DFT results

Heusler Ni₂MnSb, (1 1 0) surface plane, slab thickness = 8.4 Å
functional: DFT-r2SCAN
remark: doubtful: it includes the strain energy of another functional's geometry
surface energy σ: 0.95 J m-2